Simulation summary

formula  system  theory  remark  result
amorphous SiO2 with 4.1 OH per nm²  reaction [C2H3O2]* + WF6 → F* + [C2H3O2]WF5 at a full inhibitor layer of acetic acid (bound by AcOH + OH* → C2H3O2* + H2O; 3.4 per nm²), less one molecule per cell,, 1.45 nm² cell  ωB97M-V//r²SCAN+rVV10  not checked against measurements; one patch of a glass that a learned potential made; the slab has a lower form  ΔE_rxn (separated reactants → adsorbed products) -0.96 eV; E(separated products) − E(separated reactants) 0.04 eV
Si_Hf + V_O complex at the (010)-plane 180° domain wall in Pca2₁ orthorhombic Hf0.5Zr0.5O2  cation layers stacked alternately along c, same tetragonal pattern and aligned polar layers across the wall, defect (q = 0) on nonpolar parent sites (0, 0, 0) and (0.25, -0.25, 0.25), O site of coordination number 3, one defect for every 53 Å² of wall  HSE06 on r²SCAN+rVV10 geometries  not checked against measurements; the defect partly reverses its neighbours  absolute energy difference between the two domains 0.327 eV
gaseous Cu(PH3)  name: (phosphine)copper  ωB97X-D3(BJ)  -  E_ZPE 0.704 eV; minimum harmonic frequency ω_min 200 cm⁻¹; highest harmonic frequency 2488 cm⁻¹
unsupported (100) nanosheet comprising 8 cationic layers of t-HfO2 (P42/nmc)  hkl in the 3.6 × 3.6 × 5.2 Å cell setting, 1×2 surface supercell, pristine surfaces  one-shot HSE06 on r²SCAN+rVV10 orbitals and geometries  this method missed its lab check; it may have no barrier to the lower form; only metastable; the k-mesh can miss a band edge  bulk-referenced ionization potential on the side with the higher vacuum level 7.97 eV; ionisation energy from the bulk band edge (face with the lower vacuum level) 7.50 eV
diffusion of the Ru self-interstitial along the Σ5 (210)[001] symmetric tilt grain boundary in CsCl-type RuAl  -  RPBE  not checked against measurements; the defect's lowest form includes an antisite, and might come apart  barrier height for diffusive migration along [001] 0.82 eV; barrier height for diffusive migration along [1-20] 1.73 eV; minimum migration barrier over directions, relative to the bulk value 0.76 eV; migration barrier in the easiest direction minus the bulk's, plus the segregation energy -2.01 eV
wurtzite Al0.75Sc0.25N with Be on 2.08% of the cation sites and O on 2.08% of the anion sites  stress-free, one quasi-random Al35Sc12BeN47O cell  HSE06 hybrid DFT  the same calculation in r2SCAN+rVV10 missed its lab check  squared thickness-mode coupling factor k_t² 17.1 %
amorphous multicomponent oxide with In, Ga and Zn cations in a mole ratio of 1:2:1  O atom (of a hydroxyl; neighbours Ga at 2.05 Å (which has 5 O), In at 2.15 Å (3 O); H at 0.969 Å; 0.97 Å from the defect) at interstitial H (charge -1; as a hydroxyl; nearest metals Ga at 2.4 Å, In at 2.5 Å, Ga at 3.0 Å, In at 3.3 Å and Ga at 3.3 Å)  LAK ΔSCF on r²SCAN geometries  a learned potential made the glass; metals trap two of the electrons, and in HSE06 such forms are almost never as stable as charge +1; includes a lasting rearrangement of the glass; without the cell's charged background, about 0.2 eV higher per unit of positive charge  ΔEB(O 1s) with respect to the pristine-film O average 1.22 eV
vacuum-separated ZrO2 (111) slab containing 5 cation planes and constructed from the cubic structure (space group Fm-3m)  in-plane lattice relaxed, with areas as cut, bare, held to its symmetry  r²SCAN+rVV10  not checked against measurements; keeps its phase only while its symmetry is held; the k-mesh can miss a band edge  Eea relative to the bulk conduction-band edge (mean of both sides) 3.37 eV
wurtzite GaN with Y on 50% of the cation sites  stress-free, one quasi-random Ga24Y24N48 cell, uniform polarization reversal through the layered hexagonal structure  DFT-LDA  not checked against measurements  polarization switching barrier 126.7 meV per formula unit; total energy change on polarization reversal with the dopant configuration frozen 7.8 meV per formula unit
wurtzite gallium nitride  In_Ga-V_N complex, net spin moment: 1 μB for charge +2, 0 μB for charge +1  HISS  such values missed their lab check  Eem for electron capture at q = +2 (vertical, if radiative) 2.65 eV; vertical photoionisation energy for hole release from charge state +2 1.41 eV
silicon (100) surface in the 2×1 reconstruction with one fluorine atom at each end of every dimer  etch step (*Si)2(*SiF)SnF + HF(g) → (*Si)(*SiF)SnF2 + *SiH (HF breaking the Sn-Si back bond; Sn in place of the reacting Si atom), periodic slab with a lateral area of 1.18 nm²  r²SCAN+rVV10  -  transition-state shift in the cell's outward dipole moment, referenced to the surface before the step -0.04 e Å; Hirshfeld charge at the saddle point on the Si atom taking part in the reaction -0.04 e; Hirshfeld charge at the saddle point on the Sn atom taking part in the reaction 0.41 e; Hirshfeld charge at the saddle point on the F atom taking part in the reaction -0.15 e; Hirshfeld charge at the saddle point on the H atom taking part in the reaction 0.04 e; outward dipole moment of the cell with the products adsorbed, relative to the unreacted surface -0.11 e Å
water-solvated [WO(C2H2O3)(OH)2(H2O)] complex  octahedral, singlet, ligand bound by 1 alcohol O and 1 carboxyl O; ligand, in any protonation state: glycolate  ωB97M-V/SMD//B3LYP-D4 with 12 explicit outer waters  -  total charge on the outer waters from IAO population analysis 0.16 e
aqueous [TaBr(OH)4(H2O)]  distorted octahedral, singlet  B3LYP-D4/C-PCM with no outer waters  -  highest harmonic frequency 3843 cm⁻¹
gaseous AlBr2  name: aluminium dibromide  ωB97X-D3(BJ)  -  Hirshfeld partial charge on aluminum 0.36 e; partial charge per Br atom (Hirshfeld) -0.18 e; integrated spin density on the Al atom (Hirshfeld partitioning) 0.75; per-atom Br Hirshfeld spin population 0.12
aqueous cleavage of the Si-O bond of Si(OH)3-OSi(OH)3 (a cluster model of SiO2) by water (helped by NH4⁺)  3 additional explicit H₂O, etchant at 1 mol L⁻¹, associative reaction path  LC-ωPBE-D3(BJ)/SMD//B3LYP-D4  this method missed its lab check  free energy of activation ΔG_act (25 °C, max. rise from reactants or any prior minimum) 82.1 kJ mol⁻¹; log10 of the Eyring rate constant per bond (s⁻¹) at 25 °C and 1 M etchant -1.6
B4 zinc oxide  V_O-V_O complex, charge +1, spin 1/2, about C1 symmetry, nucleus: Zn with 3 O at 1.93 Å, 3.3 Å from the atom with the most spin  PBEsol on HSE06 geometries  this charge is never the stable one  ⁶⁷Zn electric quadrupole coupling e²qQ/h 45.9 MHz; Voronoi spin population of the atom 0.132 electrons
CCCC* dissociation to 2 C2* on the Si termination of CoSi2(111)  -  optB88-vdW//rev-vdW-DF2  not checked against measurements; the surface itself rearranges  energy change of the surface reaction, each species adsorbed on its own 0.20 eV
the reaction Rh(CH2CHCH2)3* → Rh(CH2CHCH2)2(CH2CHCH)* + H* on Rh(111)  -  r²SCAN+rVV10//rev-vdW-DF2  the same calculation in rev-vdW-DF2 missed its lab check; it probably has a faster way to split; the slab's lower magnetic state isn't used  intrinsic activation energy of the surface step, from the adsorbed reactant 0.59 eV; transition-state energy relative to the gas-phase reactant -1.03 eV
F-covered amorphous Al2O3 (7.2 F atoms/nm²)  reaction AlBr* + F* + HBr(g) → AlBr2* + HF(g) at a top Al atom (originally bonded to 2 O and 2 F), lateral cell area of 1.11 nm²  ωB97M-V//r²SCAN+rVV10  not checked against measurements; a state may be metastable; one patch of a glass that a learned potential made; the surface is metastable, as it has a lower form  ligand-uptake reaction energy 0.35 eV
amorphous InGaZnO4 surface bearing 6.9 OH groups per nm²  reaction O-Mg(C5H5)* + H2O → O-Mg(OH)* + CpH (co-reactant's ligand exchange; following O-H* + MgCp2 → O-Mg(C5H5)* + CpH; the grafted Mg is bonded to one O and one OH of the surface), 1.16 nm² slab cell  HSE06-D3(BJ)//r²SCAN+rVV10  not checked against measurements; one patch of a glass that a learned potential made  precursor-state adsorption energy before reaction (negative = bound) -0.92 eV; E(separated products) − E(separated reactants) 0.39 eV; ΔE_rxn from the separated reactants to the separated products, at the most favourable site found -0.02 eV; reaction energy from separated reactants to adsorbed products, before desorption -0.43 eV; energy required to desorb the gaseous product 0.82 eV
gaseous WF5(SH)  name: pentafluoro(sulfanyl)tungsten  ωB97M-V//ωB97X-D3(BJ)  not checked against measurements  ionisation energy (vertical) 10.99 eV; adiabatic ionization potential 9.97 eV; EA_vert 2.97 eV; EA (adiabatic) 3.43 eV; vertical detachment energy of the anion 3.92 eV
gas-phase reaction GaMe3(OMe2) → GaMe3 + Me2O  -  CCSD(T)//PBE0-D3(BJ)  -  bond dissociation enthalpy at 298 K 56.2 kJ mol⁻¹
isolated slab of 8 cation layers cleaved from bulk rutile SnO2 (P42/mnm) along the (100) plane  clean surface  one-shot HSE06 on r²SCAN+rVV10 orbitals and geometries  not checked against measurements; a one-shot gap may be too wide; the k-mesh can miss a band edge  Eea relative to the bulk conduction-band edge (mean of both sides) 6.39 eV
Rh on Ta's site in amorphous TaC  mean over sites  RPBE on r²SCAN geometries  not checked against measurements; a learned potential made the glass  substitution energy relative to bulk Rh and bulk Ta 1.48 eV